Computed values

Crystal  Symmetry  System  Method  Remark  Result
rutile VO2  P42/mnm  (100) surface, 9.1 Å film  DFT-PBEsol  -  electronic density of states near the Fermi level (within about 0.2 eV) 0.421 states/eV per atom; spin polarization P close to the Fermi level 87.98 %; largest single-site spin moment (m$_{max}$) 0.968 μ_B
CsCl-type RuTi  -  W-for-Ti substitution (W$_{Ti}$), 1/16 substitution  DFT-PBE  doubtful  energy of substitution 1.80 eV